Task: estimate the r²SCAN+rVV10 result for alpha-cadmium diphosphide(100).
Answer: semi-local DFT electron affinity (EA) 3.24 eV and ionisation energy I at the semilocal level 4.82 eV

Q: What does r²SCAN+rVV10 give for the (010) surface of Ba(BF4)F (Pmn21)?
A: The semi-local DFT electron affinity (EA) is 1.87 eV and the ionisation energy I at the semilocal level is 10.63 eV.

Q: What does r²SCAN+rVV10 give for Bi5Ta3O15(100) (Pnc2) (remark: a learned potential puts a cut that couldn't be used 0.24 J/m² lower; the crystal distorts in a learned potential)?
A: The semi-local DFT electron affinity (EA) is 1.94 eV and the ionisation energy I at the semilocal level is 3.79 eV.

Q: What does r²SCAN+rVV10 give for zirconium molybdate(001) (C2/m)?
A: The semi-local DFT electron affinity (EA) is 5.79 eV and the ionisation energy I at the semilocal level is 9.03 eV.

Task: estimate the DFT-r2SCAN result for PZT 50/50(110) (I4mm).
Answer: semi-local DFT electron affinity (EA) 2.47 eV and ionisation energy I at the semilocal level 5.11 eV

Q: What does r²SCAN+rVV10 give for thallium indium diselenide(110) (I4/mcm) (remark: about 1.4 eV more on a face of like energy)?
A: The semi-local DFT electron affinity (EA) is 3.41 eV and the ionisation energy I at the semilocal level is 4.19 eV.

Q: What does r²SCAN+rVV10 give for scheelite strontium tungstate(001) (I4_1/a)?
A: The semi-local DFT electron affinity (EA) is 2.66 eV and the ionisation energy I at the semilocal level is 7.59 eV.

Q: What does r²SCAN+rVV10 give for the (101) surface of BaS3 (P-421m) (remark: about 1.3 eV more on a face of like energy)?
A: The semi-local DFT electron affinity (EA) is 2.91 eV and the ionisation energy I at the semilocal level is 4.67 eV.

Q: What does r²SCAN+rVV10 give for the (0001) surface of Sc6ReO12 (R-3)?
A: The semi-local DFT electron affinity (EA) is 4.09 eV and the ionisation energy I at the semilocal level is 4.66 eV.

Task: estimate the r²SCAN+rVV10 result for the (010) surface of PbZrO4 (P2/c).
Answer: semi-local DFT electron affinity (EA) 4.99 eV and ionisation energy I at the semilocal level 7.30 eV

Q: What does r²SCAN+rVV10 give for the (10-14) surface of α-NaAlO2 (R-3m)?
A: The semi-local DFT electron affinity (EA) is -0.37 eV and the ionisation energy I at the semilocal level is 5.55 eV.

Task: estimate the r²SCAN+rVV10 result for TmHI2(0001) (P6_3/mmc) (remark: 4f levels left out).
Answer: semi-local DFT electron affinity (EA) 2.71 eV and ionisation energy I at the semilocal level 5.91 eV